DFT results

According to DFT-r2SCAN, orthorhombic ScIn₂AlN₄ [Amm2, no. 38] (pressurized to 15 GPa) has a lattice constant a of 3.313 Å, a lattice constant b of 6.760 Å, a lattice constant c of 9.156 Å, a density of 5.791 g/cm³, a mean distance to the nearest neighbour of 1.955 Å and a shortest distance from Al to its first shell of neighbours of 1.856 Å.